Calculated properties

Formula, Space group, Case, Theory, Remark, Result, measured
monoclinic Ti2NbV2Fe, C2/m, -, DFT (PBEsol), -, volume 14.7 Å³ per atom, -
Zr2SSeTe2, R3m, -, rVV10, -, theoretical smallest direct gap 0.677 eV, -
Hf4NbMoC6, C2/m, -, DFT (r2SCAN), -, lowest optical phonon at the zone centre (negative if imaginary) 97.49 cm⁻¹, -
YAu5, F-43m, -, DFT (r2SCAN), -, volume 19.5 Å³ per atom, -
orthorhombic KGaO2, Pna2_1, -, DFT (r2SCAN), -, mean electron mass 0.39 electron masses, -
Li2Ca2Br3Cl3, P1, -, hybrid DFT (HSE06), -, energy of formation -2.17 eV per atom, -
trigonal Mg2Zn2SSe3, P3m1, "+2% strain along [11-20], no Poisson relaxation", DFT (r2SCAN), -, theoretical band gap 2.06 eV, -
hexagonal Ti2PtCuIn2, P-6m2, -, hybrid DFT (HSE06), -, bulk modulus 136 GPa, -
SnGe7C2, I-4m2, "+2% biaxial strain in the (100) plane, other dimensions held", GFN1-xTB (tight binding), -, "density of states within about 0.2 eV of the Fermi level 0.200 states/eV per atom; energy relative to the unstrained cell 8.610 meV/atom; mean in-plane stress, positive in tension 3.435 GPa", -
rhombohedral In4GaP3Sb2, R3m, at 8 gigapascals, DFT (r2SCAN), -, volume 25.3 Å³ per atom, -
B20 NiSi, P2_13, under uniaxial strain of -2.4% in the [001] direction, DFT (PBEsol), -, theoretical band gap 0.00 eV, "unstrained NiSi (Pnma): band gap 0 eV (metallic, no gap)"
tetragonal Y2ZnAlC, P4/mmm, -, TPSS, -, density of states within about 0.2 eV of the Fermi level 0.660 states/eV per atom, -
trigonal BeCd2Te3, P3m1, +1.2% isotropic strain within the (0001) plane, DFT (r2SCAN), -, lattice constant a 4.466 Å; lattice constant c 21.84 Å; density 5.427 g/cm³; mean distance to the nearest neighbour 2.653 Å; shortest distance from Cd to its first shell of neighbours 2.799 Å; longest distance from Cd to its first shell of neighbours 2.819 Å, -
monoclinic CdZn3Se2Te2, Cm, "biaxially strained by +3.6% in the (001) plane, cell otherwise fixed", hybrid DFT (HSE06), -, mean distance to the nearest neighbour 2.595 Å; shortest distance from Cd to its first shell of neighbours 2.717 Å; longest distance from Cd to its first shell of neighbours 2.878 Å, -
NbCu, Pmmn, -, DFT (PBEsol), -, lowest optical phonon at the zone centre (negative if imaginary) 123.0 cm⁻¹; electron-phonon coupling constant λ 0.603; electrons' mean free path at 300 K 4.543 nm, -
Cd2Zn3O5, R-3m, -, DFT (r2SCAN), -, density 7.506 g/cm³; mean distance to the nearest neighbour 2.195 Å; lattice constant a 3.138 Å; lattice constant c 38.98 Å; mean distance from the Cd site to its 6 nearest neighbours 2.337 Å, -
trigonal CsCdSbCl6, P312, -, r2SCAN+D3(BJ)-ATM, without LO-TO splitting, top optical phonon 251 cm⁻¹, -
rhombohedral Zr2V3Cr, R-3m, -, hybrid DFT (HSE06), -, theoretical band gap 0.00 eV, -
cubic CaLuZn4, F-43m, -, DFT-LDA, -, density of states within about 0.2 eV of the Fermi level 0.405 states/eV per atom, -
Pd2Ni, I4/mmm, +3% uniaxial strain along [001], SevenNet-l3i5 (machine-learned potential), doubtful: it relaxed to a cell whose proportions differ from the given one's by over 8%, "energy relative to the unstrained cell 2.748 meV/atom; uniaxial stress, positive in tension 2.087 GPa", -
orthorhombic In3Ga2AlSb6, Pmm2, -, DFT (PBEsol), -, elastic Debye temperature 215.7 K, -
orthorhombic Fe5Ga, Cmmm, -, DFT (PBEsol), without LO-TO splitting, top optical phonon 318 cm⁻¹, -
tetragonal Ti3NbCN3, P4mm, -, hybrid DFT (HSE06), -, theoretical band gap 0.00 eV, -
monoclinic Na2AcYTeS3, Pm, -, rVV10, doubtful, hole mass (harmonic mean over directions) 0.564 m_e, -